First-principles data

Compound & Symmetry & Case & Functional & Result \\
\hline
Li7Ba6Cu3MgGe4Si2S24 & P1 & P on S's site & the study of a defect (r2SCAN, against HSE06's band edges) & peak position of the acceptor luminescence band 1.42 eV; defect formation enthalpy at mid-gap E$_{F}$ under the growth conditions most favourable to the defect 1.36 eV \\
HgTiO$_{3}$ & R$\bar{3}$ & N$_\text{O}$ center & r2SCAN+rVV10, against HSE06's band edges & peak position of the acceptor luminescence band 1.08 eV; classical capture barrier 0.43 eV \\